Simulation summary

hydroxylated monoclinic ZrO2(-111) with 4.5 bridging OH nm⁻², full inhibitor layer of 3-hexyne (bound by hexyne + H* → C6H11*), 1.33 nm² periodic slab, molecular surface concentration 3.0 nm⁻²
functional: r2SCAN+rVV10
remark: sensitive to the site; this layer may not form
average C-Zr bond length to the surface: 2.70 angstrom
average C-O bond length to the surface: 1.33 angstrom
mean Q_Bader of a molecule's largest adsorbed fragment: 0.61 e
dipole moment change per cell with respect to the uninhibited surface (positive end outward = positive): 0.26 e Å